DFT results

| crystal | symmetry | system | theory | remark | result |
|---|---|---|---|---|---|
| W5Si3 | I4/mcm | interstitial Si | PBEsol + transition-state theory with r2SCAN vibrations | the same calculation in r2SCAN missed its lab check on diffusion in compounds | base-10 logarithm of the point-defect diffusivity (cm²/s) at 300 °C for migration within the basal plane -13.0 |
| perovskite cell of 8 SrTiO$_{3}$ units with co-substitution of 1 Ti by In and 1 O by F | - | minimum-energy configuration among those sampled, fully optimized, P1 symmetry, a ≤ b ≤ c in pseudocubic notation, monodomain, clamped-cell response at 0 K | GGA-PBEsol | the same calculation in r2SCAN+rVV10 missed its lab check; the cell is polar, so this may be a frozen ferroelectric's response; omits the quantum motion that keeps real SrTiO3 non-polar | minimum principal static relative permittivity 59.9; intermediate principal static relative permittivity 97.8; static dielectric constant ε$_{s}$ (largest principal component) 118 |